DFT results

crystal, theory, computed energy gap [eV]
delafossite InCuO₂, r²SCAN, 0.68